## Li3Mg2Zn7In3Se2S13 (P1)
r2SCAN results
V/N: 22 Å^3/atom

## Ag5Au2In5S12O48 (0 1 0) (P-1)
r2SCAN results
remark: perhaps lowered by a distortion
γ_surf: 0.6 J/m²